{"formula": "NaSrPd6Si", "sg": "F-43m, #216", "case": "(111) surface plane", "xc": "r²SCAN", "surface energy [J/m²]": 1.14}